First-principles data

Compound; Case; Method; Remark; Result
indium-vacancy–hydrogen complex near the interface of an amorphous Al2O3 film on amorphous In3GaZn2O8; 2.3 Å into the a-In3GaZn2O8 from interface 1; HISS; "one site in one model; the glass itself may hold the carrier; the defect moves or rebonds away from this site; includes a wider rearrangement of the stack; the same calculation in HSE06 missed its lab check"; (0/-2) charge transition level above the VBM of amorphous In3GaZn2O8 2.21 eV
interstitial-type O defect near the boundary of non-crystalline HfO2 on non-crystalline In3GaZn2O8; 0.9 Å into the amorphous HfO2 from interface 1, bonded to 2 Hf + 1 O at charge +1, bonded to 1 Hf + 1 In + 1 Zn at charge -2; HSE06 hybrid DFT; "one site in one model; this method missed its lab check"; "(+1/0) charge transition level above the VBM of amorphous In3GaZn2O8 1.11 eV; conduction band minimum of amorphous In3GaZn2O8 minus the (+1/0) charge transition level 1.16 eV; (+1/0) charge transition level above the VBM of amorphous HfO2 1.53 eV; conduction band minimum of amorphous HfO2 minus the (+1/0) charge transition level 4.02 eV; (0/-2) charge transition level above the VBM of amorphous In3GaZn2O8 1.60 eV; conduction band minimum of amorphous In3GaZn2O8 minus the (0/-2) charge transition level 0.67 eV"